First-principles data

We ran r2SCAN+rVV10 on atomic F adsorbed on hydroxylated monoclinic HfO2(-111), with 2.3 terminal OH, 2.3 bridging OH and 2.3 H2O per nm² (coverage of 0.76 × 10¹⁴ cm⁻²) and found that its min. d(F–Hf), adsorbate F to surface Hf is 2.00 Å and its O-H(surf)···F hydrogen bond length (shortest, H···F) is 1.84 Å.